Simulation summary

YbBr2 (ytterbium(II) bromide) (space group Pnnm, No. 58), (010) face, 10.1 Å film
functional: sX-LDA
remark: 4f levels left out
calculated energy gap: 5.10 eV

Ta3Te4(0001) surface (space group P63/m, No. 176), 3.6 Å film
functional: DFT (PBEsol)
calculated energy gap: 0.00 eV

Y3Au4Ga2(010) surface (space group C2/m, No. 12), 9.0 Å film
functional: HSE06 hybrid DFT
calculated energy gap: 0.00 eV

SrMg2I6 (space group C2/m, No. 12), atomically thin sheet, 1 layer
functional: DFT-LDA
calculated energy gap: 3.65 eV

Ti2Ge (space group P63/mmc)
functional: DFT-LDA
calculated energy gap: 0.00 eV

La6NO5(010) surface (space group C2/m, No. 12), 10.9 Å film
functional: HSE06 hybrid DFT
calculated energy gap: 0.00 eV

Hf2Zr2CN (space group C2, No. 5)
functional: vdW-DF-cx
calculated energy gap: 0.00 eV

TaAu5(100) surface (space group C2/m, No. 12), 17.9 Å film
functional: DFT (PBEsol)
calculated energy gap: 0.00 eV

Hf5CN4(001) surface (space group I4/mmm, No. 139), 11.3 Å film
functional: LDA (VWN)
calculated energy gap: 0.00 eV

Zr4MnRh3(110) surface (space group P4/mmm, No. 123), 4.6 Å film
functional: r2SCAN meta-GGA
calculated energy gap: 0.00 eV

Ag4B4TeSSe6 (space group P1)
functional: r2SCAN meta-GGA
calculated energy gap: 1.82 eV

MgHf3N(110) surface (space group Cmcm, No. 63), 12.5 Å film
functional: HSE06 hybrid DFT
calculated energy gap: 0.00 eV

SrMgBi2 (space group I4/mmm)
functional: HSE06 hybrid DFT
calculated energy gap: 0.00 eV

BaCaPb(101) surface (space group P4/nmm, No. 129), 8.9 Å film
functional: DFT (PBEsol)
remark: doubtful: the gap is so narrow that the bands may be crossed or inverted
calculated energy gap: 0.08 eV

KNbO3 (potassium niobate) (space group R-3, No. 148)
functional: M08-SO
calculated energy gap: 8.74 eV

CsLiCdTe2(100) surface (space group I-4m2, No. 119), 11.5 Å film
functional: N12-SX
calculated energy gap: 2.21 eV

Mn2Ga (space group Fmmm, No. 69)
functional: HSE06 hybrid DFT
calculated energy gap: 0.00 eV
observed: Mn2Ga (tetragonal DO22, I4/mmm): band gap = 0 eV (a metal, no gap)

full-Heusler MgPd2Sb(110) surface, 11.4 Å film
functional: HSE03+SOC
calculated energy gap: 0.00 eV

HfNb2CN2 (space group I4mm), (110) surface, 4.4 Å film
functional: HISS
calculated energy gap: 0.00 eV

Au4Ag3Al(110) surface (space group P4/mmm, No. 123), 4.2 Å film
functional: HSE06 hybrid DFT
calculated energy gap: 0.00 eV

Mn2Ga2Ge (space group P-3m1), (10-10) surface, 7.1 Å film
functional: HSE06 hybrid DFT
calculated energy gap: 0.00 eV

Ta8Cr(110) surface (space group I4/mmm, No. 139), 20.6 Å film
functional: HISS
calculated energy gap: 0.00 eV

ZnIn2Se4 (zinc indium selenide) (space group P3m1, No. 156), atomically thin sheet, 1 layer
functional: DFT-LDA
calculated energy gap: 0.00 eV
observed: bulk ZnIn2Se4 (phase not stated): band gap = 1.82 eV (single crystal, photoelectric measurements)

Sc2SbS(10-10) surface (space group R-3m, No. 166), 9.9 Å film
functional: r2SCAN+rVV10+SOC
calculated energy gap: 0.00 eV